AgCrF4 in Cmmm | r2SCAN+U | electron mass (along a) 0.88 m_e | electron mass (along c) 1.6 m_e | electron mass (along b) 1.6 m_e
K3CaNp2O9 in P3m1 | r2SCAN+U | nearest neighbours (Np–O) 1.96 Å | nearest neighbours (Ca–O) 2.29 Å | nearest neighbours (K–O) 2.97 Å
RbTeF5 in Pnma | r2SCAN+SOC | valence spin splitting 0.00 meV | valence spin splitting coefficient α 0.00 eV Å | conduction spin splitting 0.00 meV | conduction spin splitting coefficient α 0.00 eV Å
ZrPd5Ga2 in I4/mmm | r2SCAN | colour CIELAB (L*) 78 | colour CIELAB (a*) -2 | colour CIELAB (b*) -7 | colour CIELAB (C*) 8
NaTl2NpBr6 in P21/c | r2SCAN+U | field gradient Vzz (Na) 0.165 ×10²¹ V/m² | field gradient's asymmetry (Na) 0.55 | quadrupole coupling size (Na) 0.416 MHz | highest NQR line (Na) 0.218 MHz | field gradient Vzz (Tl) -4.44 ×10²¹ V/m² | field gradient's asymmetry (Tl) 0.65
C12H14Br2I4N2Pb in P2_1/c | r2SCAN+rVV10 | electrons per atom (filled shells, Br 4p) 5.0 | band centre from the valence band top (filled shells, Br 4p) -2.68 eV
Ca3Ni3Zn8 in Immm | r2SCAN | absorption of a small sphere in water (400 to 700 nm) 19 μm²/μm³ | absorption of a small sphere in water (700 to 1350 nm) 4.4 μm²/μm³
germanium (Ge) in Pbcm | r2SCAN | energy above hull 67 meV/atom | cohesive energy 3.81 eV/atom | density 5.13 g/cm³ [experimental value: Ge (Fd-3m): cohesive energy 372 kJ/mol, or 3.86 eV per atom (0 K); Ge (diamond cubic, Fd-3m): density 5.323 g/cm³ (293 K)]
Cs2La2CeO6 in C2/m | r2SCAN shifted to the HSE06 gap | onset of direct absorption at 1 per μm 4.50 eV | calculated onset above band gap 0.21 eV | onset of direct absorption at 10 per μm 4.68 eV | direct absorption at 589 nm 0.00 per μm | efficiency of an ideal solar cell 0.5 μm thick by direct absorption 0.0 %
Fe5Co3 in P4/mmm | r2SCAN | resistivity times mean free path along worst axis 12.1 ×10⁻¹⁶ Ω m² | spin polarisation of current 78 %
Co2HfSi in Cmcm | r2SCAN | electrons per atom (filled shells, Co 3d) 7.8 | band centre from the valence band top (filled shells, Co 3d) -2.45 eV | electrons per atom (filled shells, Hf 5d) 3.2 | band centre from the valence band top (filled shells, Hf 5d) -2.81 eV | electrons per atom (filled shells, Si 3p) 3.1 | band centre from the valence band top (filled shells, Si 3p) -4.33 eV
HgIn in R-3m | r2SCAN | colour CIELAB (L*) 88 | colour CIELAB (a*) 3 | colour CIELAB (b*) -5 | colour CIELAB (C*) 6
Ba2PtCu6Ga in R-3m | r2SCAN | electrons per atom (filled shells, Ba 5p) 6.0 | band centre from the Fermi level (filled shells, Ba 5p) -14.12 eV | electrons per atom (filled shells, Pt 5d) 9.3 | band centre from the Fermi level (filled shells, Pt 5d) -3.19 eV | electrons per atom (filled shells, Cu 3d) 9.8 | band centre from the Fermi level (filled shells, Cu 3d) -3.12 eV
Na2ErBiS4 in P2/m | r2SCAN shifted to the HSE06 gap | refractive index at long wavelengths 2.53 | electronic permittivity 6.39 | refractive index at 589 nm 2.72 | birefringence at long wavelengths 0.193 | birefringence at 589 nm 0.253 | Abbe number 10
Ca2LaSn in P4/mmm | r2SCAN | plasma frequency 2.77 eV | rms Fermi velocity 4.25 ×10⁵ m/s | resistivity times mean free path 27.8 ×10⁻¹⁶ Ω m² | lowest plasma frequency 2.31 eV | highest plasma frequency 2.97 eV | resistivity times mean free path along best axis 24.3 ×10⁻¹⁶ Ω m²
TbCuSnS3 in P21/m | r2SCAN shifted to the HSE06 gap | refractive index at long wavelengths 2.81 | electronic permittivity 7.91 | refractive index at 589 nm 3.11 | birefringence at long wavelengths 0.055 | birefringence at 589 nm 0.072 | onset of direct absorption at 1 per μm 2.44 eV